DFT results

[r²SCAN] 2H-ScCuO2: effective mass of electrons = 1.01 m0
[r²SCAN+D3(BJ)] AgCu3Zn4 (space group P4/mmm, #123), +0.75% uniaxial strain along [001]: V/N = 13 Å³ per atom
[DD-r²SCANH] Li2BaGeO4 (space group I-42m, #121): calculated bandgap = 7.1 eV
[r²SCAN] Rb2Li4UO6 (space group P-3m1, #164): heat of formation = -2.3 eV atom⁻¹
[SevenNet-0 (machine-learned potential)] TiNbAlC (space group P-6m2, #187): S-wave velocity of the polycrystalline material = 3.292 km/s, Θ_D (elastic) = 451.9 K
[PBEsol+SOC] Co4CdIn3 (space group P4/mmm, #123), on the lattice of Co4ZnIn3: density of states N(E) averaged over approximately E_F ± 0.2 eV = 0.587 states/eV per atom
[SevenNet-0 (machine-learned potential)] CaPdCu (space group Imma, #74): bulk modulus B = 84 GPa
[r²SCAN] NbS2, ultrathin sheet, +2% uniaxial strain in its plane, at right angles to a shortest lattice vector, other dimensions held: density of states N(E) averaged over approximately E_F ± 0.2 eV = 0.648 states/eV per atom, strain energy = 3.225 meV/atom, 2D uniaxial stress σ (positive in tension) = 1.755 N/m
[r²SCAN] InAsS3Se (space group P1, #1), on the lattice of InPS3Se: effective mass of electrons = 0.72 m0
[r²SCAN] Sn9Si7 (space group P3m1): heat of formation = 0.2 eV atom⁻¹
[v2-sregTM] ordered Zr0.5Ti0.5Te2 (space group P2/m, #10), +1% uniaxial strain along [001]: density of states N(E) averaged over approximately E_F ± 0.2 eV = 0.336 states/eV per atom
[r²SCAN] LuCu6O8 (space group Fm-3m, #225): V/N = 13 Å³ per atom
[GW (G₀W₀@r²SCAN)] Al2Se3 (space group Pna2_1, #33), +0.8% uniaxial strain along [100]: calculated bandgap = 2.1 eV; vs expt.: unstrained Al2Se3 (defect wurtzite, P63mc): band gap = 3.1 eV (300 K)
[r²SCAN] SnCd4Se4Te (space group R3m, #160), +2.4% biaxial strain in the (0001) plane: unit-cell edge length a = 4.217 angstrom, length of lattice vector c = 49.39 angstrom, crystal density = 6.625 g/cm³, average nearest-neighbor distance = 2.908 angstrom, distance from selenium to the closest atom in its first coordination shell = 2.857 angstrom, longest center-to-vertex distance in the Se coordination polyhedron = 2.989 angstrom
[r²SCAN] Co2PtCu8 (space group C2/m, #12): heat of formation = 0.0 eV atom⁻¹
[r²SCAN] ordered MnAl0.5In0.5 (space group P4/mmm, #123): heat of formation = -0.1 eV atom⁻¹